Calculated properties

Compound & Space group & System & Theory & Remark & Result \\
\hline
SnZnMg₂Se₄ & I4̄2m, tetragonal & - & DFT-PBEsol & - & orientationally averaged electronic relative permittivity εr,∞ 7.431; direction-averaged n(0) 2.726 \\
VZnMgO₄ & Imma, orthorhombic & - & DFT-PBEsol & - & magnetic moment 0.14 Bohr magnetons per atom \\
NiPt₂Ir₂ & C2/m, monoclinic & - & DFT-PBEsol & - & D_calc 20.04 g/cc; average nearest-neighbor distance 2.610 Å; cell length a 21.75 Å; b 2.711 Å; c-axis lattice parameter 4.698 Å; conventional unit cell angle β 94.31 degrees \\
EuAg5 & P6/mmm & Hf substituting for Eu, 1 in 6 & DFT-r2SCAN & - & density of states within about 0.4 eV of the Fermi energy 1.013 states/eV per atom; spin polarisation near the Fermi level 60.00 %; total spin magnetic moment of the cell 37.77 Bohr magnetons; largest local magnetic moment (spin contribution) 6.997 Bohr magnetons \\
(100) Nb₅HfC₄ surface & C2/m, monoclinic & slab thickness = 13.2 Å & DFT-r2SCAN & - & average nearest-neighbor distance 2.168 Å; film thickness measured between the outermost atomic centers 11.37 Å; shortest interatomic distance d_min 2.096 Å \\
BiInAu & C2/m, monoclinic & - & r2SCAN+SOC & - & density of states within about 0.4 eV of the Fermi energy 0.381 states/eV per atom \\
AlGaSc & Pnma, orthorhombic & - & PET-MAD-S 1.6 (machine-learned potential) & - & bulk modulus K 83 GPa \\
Al₅NiTi & R3m, rhombohedral & hafnium-for-titanium substitution (Hf_Ti), 1/4 substitution & r2SCAN+SOC & - & density of states within about 0.4 eV of the Fermi energy 0.481 states/eV per atom \\
(110) Ag₂Au₃ surface & I4/mmm, tetragonal & slab thickness = 8.1 Å & DFT-PBEsol & - & specific surface energy 1.18 J/m^2 \\
Nb₃Ta₂HfC₆ & P3m1, trigonal & neutral tantalum vacancy (V_Ta) (site 2 of 2), 48-atom simulation cell, with respect to the elemental phases & r2SCAN+SOC & doubtful: it includes the strain energy of another functional's geometry & energy of formation 4.51 eV \\
PbZrSr₂O₆ & R3, rhombohedral & - & DSH & - & calculated E_gap 5.06 eV \\
Al₂Ru & Fddd, orthorhombic & calcium-for-ruthenium substitution (Ca_Ru), 1/8 substitution & DFT-r2SCAN & doubtful & total spin magnetic moment of the cell 0.222 Bohr magnetons; largest local magnetic moment (spin contribution) 0.027 Bohr magnetons \\
GaAl5P6 & P31m & In substituting for Al (site 1 of 2), 1 in 15 & DFT (LDA) & - & calculated widest band gap in the vicinity of the Fermi level 1.549 eV; calculated energy gap between occupied and unoccupied states 1.549 eV \\
Sc2Te3 & R-3 & - & DFT-PBEsol & - & GH 25.99 GPa; isotropic Young's modulus in the Voigt–Reuss–Hill (VRH) scheme 63.45 GPa; stiffness matrix element C11 68.67 GPa; stiffness matrix element C12 19.84 GPa; stiffness matrix element C13 24.11 GPa; stiffness matrix element C33 67.59 GPa \\
anti-bixbyite trizinc dinitride & - & arsenic-for-nitrogen substitution (As_N) (site 2 of 2), 1/16 substitution & DFT-r2SCAN & - & substitution energy 1.02 eV \\
(100) Pt₅Rh surface & Cmmm, orthorhombic & slab thickness = 9.7 Å & r2SCAN+SOC & - & E_vac − EF 5.59 eV \\